Within LAK ΔSCF on r²SCAN geometries, an O atom (neighbours In at 2.07 Å (which has 5 O), In at 2.18 Å (4 O), In at 2.25 Å (5 O), In at 2.44 Å (6 O); 3.7 Å from the defect) at interstitial H (charge -1; as H on metal; nearest metals In at 1.7 Å, Zn at 3.2 Å, Ga at 3.4 Å, Ga at 3.7 Å and Zn at 3.8 Å) in amorphous InGaZnO4 of low density (4.75 g/cm³) (remark: not checked against measurements; a learned potential made the glass; usually not the lowest form at this charge; without the cell's charged background, about 0.2 eV higher per unit of positive charge) is found to have an O 1s chemical shift in binding energy, referenced to the average of all O sites in the defect-free film of -0.54 eV.

Vacancy-mediated Pt diffusion in ZrN (#225) (N sublattice, paired with V_N, rich limits at the elemental references or the onset of spontaneous vacancy formation, other compounds not considered) was studied in optB86b-vdW on r²SCAN geometries (remark: the same calculation in r2SCAN missed its lab check; diffusion in real samples may be far faster), where its activation energy of diffusion with equilibrium vacancies, Zr-rich equals 3.46 eV and its activation energy of diffusion with equilibrium vacancies, N-rich equals 6.28 eV.

Within transition-state theory on HSE06-D3(BJ)//r²SCAN+rVV10 with a ωB97M-V cluster correction, the etch step (*O)3TiF + HF(g) + H2O(g) → (*O)2TiF2···*OH + H2O(g) (HF adding across the Ti-O back bond, with H2O as the proton's relay; Ti in place of the reacting Si atom) on OH-terminated SiO2(101) (α-cristobalite, single silanols, 4.9 OH nm⁻²) (1.63 nm² surface cell) (remark: r2SCAN+rVV10 missed its lab check on barriers; a lower adsorbed state, with the proton already passed, may exist; the products lie above the transition state) is found to have a log10 of the elementary-step rate constant in s⁻¹ from the adsorbed state at T = 25 °C of 8.2, a log10 of the elementary-step rate constant in s⁻¹ from the adsorbed state at T = 250 °C of 10.0 and a log10 of the elementary-step rate constant in s⁻¹ from the adsorbed state at T = 600 °C of 11.0.

Within r²SCAN+rVV10, a freestanding (110)-oriented tetragonal HfO2 (P42/nmc) thin film with a thickness of 6 cation layers (hkl in the 3.6 × 3.6 × 5.2 Å cell setting, O → 2 Cl substitution at a coverage of 1 per 26 Å² on each surface) (remark: not checked against measurements; the film left that phase as it relaxed, and what it became depends on the search) is found to have a percentage change from bulk in the separation of cation layers 1 and 2 (labelled from the surface inwards, mean of upper and lower faces) of 5.7 %, a percentage change from bulk in the separation of cation layers 2 and 3 (labelled from the surface inwards, mean of upper and lower faces) of 4.5 % and a percentage change from bulk in the separation of cation layers 3 and 4 (labelled from the surface inwards, mean of upper and lower faces) of 4.4 %.

Within PBE0-D3(BJ)//ωB97X-D3(BJ), dissociative ionization of gaseous TiH2 into TiH + H⁺ + 2 e⁻ by electron impact (remark: not checked against measurements) is found to have a thermodynamic threshold energy at 0 K of 16.18 eV.

gaseous IrCp(CO)(N2) (name: carbonyl(cyclopentadienyl)(dinitrogen)iridium) was studied in PBE0-D3(BJ)//ωB97X-D3(BJ) (remark: not checked against measurements), where its vertical IP equals 7.23 eV, its adiabatic IP equals 7.09 eV, its adiabatic electron affinity (anion is a weakly bound complex of fragments) equals 0.13 eV and its VDE (fragmented anion, loosely held together) equals 1.78 eV.

Within ωB97X-D3(BJ), the transition state for gas-phase ligand exchange between AlH(CH3)2 and SiCl4 to give AlH(CH3)Cl and SiCl3CH3 (on the S = 0 spin surface) is found to have an abs(ν_imag) of 190 1/cm and an overall charge on the first reactant's atoms by Hirshfeld (stockholder) partitioning of -0.03 e.

Within DFT (r2SCAN), a Mo-on-Ga substitution (Mo(Ga)) in CuAu-ordered Ga0.5Al0.5As (#115) (alloy with ordered site occupancies) is found to have a minimum Mo–As interatomic distance in charge state +1 of 2.49 Å and a Mo off-site displacement, q = +1 of 0.04 Å.

the dissociation of Zn(C2H5)(hfac)* into Zn(C2H5)* and hfac* on Cu(111) (hfac: hexafluoroacetylacetonate) was studied in harmonic transition-state theory on RPBE//rev-vdW-DF2, where its log10 of the reverse rate constant in s⁻¹ at 300 °C, per site at unit coverages equals 11.9 and its common logarithm of the reaction probability per molecule striking the surface from the gas at 300 °C equals -11.4.

gaseous Ir(PF3) (name: (trifluorophosphine)iridium) was studied in binary-encounter-Bethe (BEB) theory on Hartree-Fock orbitals with an ωB97M-V threshold (remark: not checked against measurements; Hartree-Fock's electronic state may differ from DFT's), where its 70 eV total electron ionisation (EI) cross-section equals 11.2 Å², its 100 eV total electron ionisation (EI) cross-section equals 11.3 Å², its 200 eV total electron ionisation (EI) cross-section equals 9.68 Å², its 500 eV total electron ionisation (EI) cross-section equals 6.09 Å² and its 1000 eV total electron ionisation (EI) cross-section equals 3.80 Å².

A struck C lattice atom in C (#227) (struck atom bonded to 4 C, 42.8 eV transferred, single event, 184 atoms per cell, 0 K, initial momentum along [-1 -0.32 -0.49], 54° off the direction to a bonded atom, C lying 2.9 Å downrange at a lateral offset of 0.4 Å) was studied in PBEsol on r²SCAN geometries (remark: not checked against measurements; run without spin, though a magnetic state lies lower), where its stored energy of the relaxed damage equals 19.63 eV.

Pb-doped monoclinic Hf0.5Zr0.5O2 (P21/c) with Pb on 3.12% of cation sites and charge-compensating vacancies on 1.56% of O sites (σ = 0, single SQS configuration, Zr16Hf15PbO63) was studied in HSE06 on r²SCAN+rVV10 geometries (remark: not checked against measurements), where its highest occupied state relative to that of the ferroelectric Pca2_1 phase (anion alignment) equals 0.11 eV and its conduction band minimum relative to that of the polar Pca21 phase (aligned at the anions) equals -0.06 eV.

The vacancy–In complex (V(Si)–In(Si)) in Si (net magnetization 1 μB (q = 0), 2 μB (q = -1)) was studied in HISS (remark: it has rearranged away from the named sites; the spin is unsure; such values missed their lab check), where its reorganisation energy λ for q = 0, starting at the q = -1 equilibrium geometry equals 0.05 eV, its Huang–Rhys S of the final charge state 0 after a vertical transition at the geometry of charge state -1 equals 5.6, its ħΩ (charge 0, 0/-1 configuration coordinate) equals 9 meV, its reorganisation energy λ for q = -1, starting at the q = 0 equilibrium geometry equals 0.05 eV, its Huang–Rhys S of the final charge state -1 after a vertical transition at the geometry of charge state 0 equals 4.4 and its ħΩ (charge -1, 0/-1 configuration coordinate) equals 11 meV.

gaseous Si(SiCl3)Cl2⁺ (singlet, cation of: dichloro(trichlorosilyl)silicon) was studied in ωB97X-D3(BJ), where its zero-point energy E_ZP equals 0.298 eV, its lowest harmonic frequency equals 7 1/cm and its max. harmonic vib. freq. equals 728 1/cm.

L12 Al3Sc (#221) was studied in RPBE + Boltzmann transport (remark: the same calculation in r2SCAN missed its lab check), where its intrinsic (phonon-limited) resistivity ρ at 295 K equals 7.23 micro-ohm cm, its intrinsic (phonon-limited) resistivity ρ at 373 K equals 9.65 micro-ohm cm and its intrinsic (phonon-limited) resistivity ρ at 673 K equals 18.7 micro-ohm cm.

a single Al adatom at an A-type step on Al(111) was studied in transition-state theory on PBEsol with r²SCAN+rVV10's prefactor (remark: the same calculation in r2SCAN+rVV10 missed its lab check on barriers; only a scale, as the barrier is under 3 kT), where its terrace hopping rate per path at 25 °C equals 9.7e+11 s⁻¹, its terrace hopping rate per path at 100 °C equals 1.2e+12 s⁻¹, its terrace hopping rate per path at 250 °C equals 1.5e+12 s⁻¹ and its terrace hopping rate per path at 400 °C equals 1.6e+12 s⁻¹.

A P-on-Si substitution (P(Si)) in zinc-blende SiC (in the q = +1 charge state) was studied in DFT (r2SCAN), where its P displacement from the ideal lattice site equals 0.00 Å.

Within transition-state theory on r²SCAN+rVV10, the reaction O-H* + Hf(NMe2)4 → O-Hf(NMe2)3* + HNMe2 (Hf(NMe2)4 = tetrakis(dimethylamido)hafnium) at a full inhibitor layer of acetylacetone (enol) (bound by Hacac + OH* → C5H7O2* + H2O; 3.0 per nm²) on hydroxylated monoclinic ZrO2(-111) facet bearing 4.5 bridging OH groups per square nanometer (surface cell area 1.33 nm², p = 10 Pa) (remark: not checked against measurements; a higher saddle may lie on the way; an unconfirmed saddle; with estimated vibrations) is found to have an Arrhenius activation energy of the reaction from the adsorbed state at 250 °C of 2.56 eV, a log₁₀ of the Arrhenius prefactor for the surface reaction starting from the adsorbed state, in s⁻¹, at 250 °C of 7.1, a log10(k/s⁻¹) from the adsorbed state at 250 °C of -17.6 and a log10 γ (γ = reaction probability per collision) at 250 °C of -32.3.

An O atom (bonded to 4 Zn; 3.90 Å from the defect) at an O vacancy (charge 0; the missing O was bonded to 4 Zn; nearest metals Zn at 1.5 Å, Zn at 1.6 Å, Zn at 2.3 Å, Zn at 2.4 Å and Zn at 3.6 Å) in amorphous Ga-Zn oxide (Ga:Zn = 1:5) was studied in DFT (r2SCAN) (remark: not checked against measurements; a learned potential made the glass; with the core hole its sign may differ), where its initial-state O 1s binding energy relative to the average for oxygen in the defect-free film equals 0.35 eV and its initial-state O 1s core-level binding energy shift relative to the same atom in the defect-free structure equals 0.01 eV.

scission of surface-bound CC(O)CC(C)O into surface-bound CC(C)O and CCO on Mo(321) was studied in RPBE//rev-vdW-DF2 (remark: not checked against measurements), where its ΔE of reaction with adsorbates at infinite separation equals -0.25 eV.

Within RPBE-D3//r²SCAN+rVV10, atomic O adsorbed on hydroxylated wurtzite ZnO(10-10), with 3.0 terminal OH, 3.0 bridging OH and 3.0 H2O per nm² (coverage 0.75 per nm², reacted: O2H (with OH from the surface, on Zn)) (remark: not checked against measurements; other products may be lower) is found to have an energy of reactive adsorption from the gas phase, negative for exothermic adsorption of -1.93 eV.

Within transition-state theory on r²SCAN+rVV10 with PBEsol's prefactor, a single Mo atom adsorbed on a pseudomorphic Rh bilayer on Ru(0001) (remark: not checked against measurements; the slab's magnetism may be an artefact; the added element's arrangement is assumed) is found to have a jump rate per path along the easiest diffusion direction at 25 °C of 11000 s⁻¹, a jump rate per path along the easiest diffusion direction at 100 °C of 560000 s⁻¹, a jump rate per path along the easiest diffusion direction at 250 °C of 5.1e+07 s⁻¹ and a jump rate per path along the easiest diffusion direction at 400 °C of 6.2e+08 s⁻¹.

Within DD-PBE0 on r²SCAN geometries, an additional Mg atom in porous low-k organosilicate (SiCOH) containing two CH3 groups for every three Si (charge state 0, averaged over the lowest-energy site in each cell) (remark: not checked against measurements; the glass is a bond-switching model) is found to have a solution energy relative to a free Mg atom of -0.40 eV.

Within CCSD(T)//ωB97X-D3(BJ), the gas-phase dissociative electron attachment e⁻ + SiBr2 → SiBr⁻ + Br (remark: not checked against measurements) is found to have a thermodynamic threshold energy at 0 K of 2.27 eV.

The reaction Al-O + HF → Al-F + H-O of one molecule with one Al-O bond in vitreous Al2O3 (one bond chosen for a low-lying TS, d(Al–O) = 1.88 Å, ∠Al–O–Al = 94° and 131° from this bond, 5 O on the attacked Al, 3 Al on the leaving O) was studied in PBE0-D3(BJ) on r²SCAN+rVV10 geometries (remark: barely checked against measurements; a learned potential made the glass; probably about 0.2 eV too low, to judge by coupled cluster on molecules; the search is unsure in glasses with a metal), where its E_TS (vs. free gas + empty glass) equals -0.42 eV.

Within DFT (LDA), wurtzite GaN with Yb on 4.17% of the cation sites (stress-free, one quasi-random Ga46Yb2N48 cell) (remark: not checked against measurements) is found to have a unit-cell dimension a of 3.174 Å and a c of 5.160 Å.

Within DFT (r2SCAN), a Zn atom (with a share of the trapped electrons; neighbours O at 1.94, 2.03 and 2.05 Å; nearest metal In at 2.80 Å; 1.71 Å from the defect) at an O vacancy (charge 0; the missing O was bonded to 1 In, 1 Ga and 2 Zn; nearest metals Zn at 1.7 Å, In at 1.7 Å, Ga at 2.0 Å, Zn at 2.4 Å and Zn at 3.5 Å) in amorphous In-Ga-Zn oxide (In:Ga:Zn = 2:1:3) (remark: a learned potential made the glass; it may ionize in a larger cell; includes a lasting rearrangement of the glass) is found to have a change in s-orbital occupation in the atomic sphere relative to the same atom in the defect-free structure of 0.05.

gaseous C6F12O⁺ (doublet, cation of: perfluoro(2-methyl-3-pentanone)) was studied in ωB97X-D3(BJ), where its least positive Hirshfeld charge at a single F center equals -0.05 e, its Hirshfeld charge of the most positive fluorine atom equals 0.01 e, its least positive Hirshfeld charge at a single C center equals 0.09 e, its Hirshfeld charge of the most positive carbon atom equals 0.25 e, its q_Hirshfeld(O) equals 0.05 e and its lowest Hirshfeld atomic spin density among the F atoms equals 0.00.

Within DD-RSH-CAM, a Si-on-P substitution (Si(P)) in zinc-blende AlP (remark: this method missed its lab check) is found to have an upper limit of the stable charge-state range of 1 e and a lowest stable charge state q of -1 e.

Within r²SCAN+rVV10, CaTiO3 in the perovskite structure with 1 La and 1 Ga substituting for Ca and Ti, respectively, per 8 f.u. (P1, one SQS, σ_ij = 0) (remark: not checked against measurements) is found to have a mean Ca–X distance (X = bonded atom) of 2.478 Å, a shortest Ca bond length of 2.315 Å, an effective coordination number (ECoN) of Ca of 7.7, a maximum displacement of calcium atoms from their ideal sites of 0.27 Å, a mean La–X distance (X = bonded atom) of 2.533 Å and a shortest La bond length of 2.378 Å.

Within RPBE-D3//r²SCAN+rVV10, Ti(NMe2)4 adsorbed on bare Ge(100), with buckled dimers (p(2×2)) (non-dissociative adsorption, θ = 0.78 nm⁻²) (remark: the same calculation in r2SCAN+rVV10 missed its lab check) is found to have an adsorption energy (negative if bound) of -1.50 eV.

Within ωB97X-D3(BJ), the product complex for the gas-phase ligand-exchange reaction HfF4 + Al(CH3)3 → Hf(CH3)F3 + Al(CH3)2F (multiplicity: singlet) is found to have a relative entropy at 298 K and 1 bar (vs. separated reactants) of -158.2 J/(mol K), a F–Al bond length (additional bond between the reactants) of 1.83 Å, an order of the additional fluorine-aluminum bond between the two reacting species from Mayer analysis of 0.56 and an overall charge on the first reactant's atoms by Hirshfeld (stockholder) partitioning of -0.05 e.